Computed values

[hybrid DFT (HSE06)] H6K2N3Na (P42/m), (100) face, terminated by half a plane of K over Na, from the bulk band edges: electron affinity = 0.4 eV
[DFT (r2SCAN)] As4Cu6S12Zn3 (R3), (01-12) face, terminated by AsS over AsS and Cu, from the bulk band edges: electron affinity = 4.3 eV
[hybrid DFT (HSE06)] CuLaO2 (P63/mmc), (10-10) face, terminated by CuO2 over 2 La, from the bulk band edges: electron affinity = 1.9 eV
[DFT (r2SCAN)] O20Sn9Ti (C2/m), (11-1) face, terminated by 5 O over TiSn4, from the bulk band edges: electron affinity = 6.0 eV
[hybrid DFT (HSE06)] BaCoLa2S5 (I4/mcm), (001) face, terminated by half a plane of S over BaCo, from the bulk band edges: electron affinity = 4.4 eV
[hybrid DFT (HSE06)] GaLa3OS5 (Pnma), (101) face, terminated by LaGaS2 over S, from the bulk band edges: electron affinity = 4.2 eV
[hybrid DFT (HSE06)] O4Sr3Zn (Cmmm), (221) face, terminated by O over 2 Sr, from the bulk band edges: electron affinity = 0.9 eV
[hybrid DFT (HSE06)] CuHgSCl (Pmma), (001) surface, ending in Cl over Cu2Hg, from the bulk band edges: electron affinity = 4.4 eV
[DFT (r2SCAN)] SrCrO4 (P21/c), (011) surface, ending in O over O and Sr, from the bulk band edges: electron affinity = 4.4 eV
[r2SCAN+rVV10] thallium lead triiodide (TlPbI3) (Cmcm), (010) face, terminated by half a plane of Tl over 2 I, from the bulk band edges: electron affinity = 3.1 eV
[hybrid DFT (HSE06)] half-Heusler ScPtSb (F-43m), (100) surface, ending in half a plane of Pt over ScSb, from the bulk band edges: electron affinity = 3.1 eV
[r2SCAN+rVV10] C10H4O4Pb (P-1), (001) face, terminated by Pb (out of PbO) over O (out of HO), H (out of HO), O (out of PbO) and C, from the bulk band edges: electron affinity = 2.6 eV
[r2SCAN+rVV10] AgCd2GaSe4 (I-42m), (110) face, terminated by Se over 2 Cd, from the bulk band edges: electron affinity = 5.0 eV
[r2SCAN+rVV10] C28H24CoN4O10 (P-1), (101) face, terminated by HO (out of CH2O) over C (out of C2ON), N (out of H2ON), H (out of H3O), C and CH2, from the bulk band edges: electron affinity = 3.5 eV
[DFT (r2SCAN)] scheelite yttrium orthoniobate, (112) face, terminated by O over 2 O, from the bulk band edges: electron affinity = 3.4 eV
[DFT (r2SCAN)] MoO6Sc2 (P42/mnm), (110) face, terminated by O over 2 O, from the bulk band edges: electron affinity = 5.3 eV